| compound | space group | theory | calculated band gap Eg [eV] | measured |
|---|---|---|---|---|
| trigonal Ge2O6Pb | P321 | DFT-HSE06 | 1.9 | - |
| monoclinic Au5Sn6 | C2/m | DFT-r2SCAN | 0.0 | - |
| monoclinic iron(III) oxide (Fe2O3) | C2/m | DFT-HSE06 | 3.5 | Fe2O3 (phase not stated): band gap = 2.2 eV (bulk) |
| Al | Fm-3m | DFT-r2SCAN | 0.0 | band gap = 0 eV (a metal, no gap) |
| CuAu-ordered GaInP2 | - | DD-r2SCANH with spin-orbit coupling | 1.9 | GaInP2 (phase not stated): band gap = 1.86 eV (lattice-matched to GaAs; varies with ordering) |
| hexagonal tungsten(VI) oxide (WO3) | P63 | DFT-HSE06 | 3.4 | WO3 (P21/c): band gap = 2.75 eV |
| InGaS2 | P2/m | DFT-HSE06 | 2.6 | - |
| monoclinic Al4N6ZnZr | Cm | DFT-r2SCAN | 3.6 | - |